At the r2SCAN+U level, MnFeO(BO3) (space group Pnma) shows an E_hull of 10 meV per atom and a D_calc of 4.32 g cm⁻³.

At the r2SCAN+U+rVV10 level, CsBaCrCl6 (space group P312, No. 149) shows a chlorine 3p occupation number per atom of 5.6 and a VBM-referenced center of mass of the occupied Cl 3p partial DOS of -1.27 eV.